Ba2Sr2HgMn2O9 in P321; r²SCAN+U; heat of formation: -2.4 eV/atom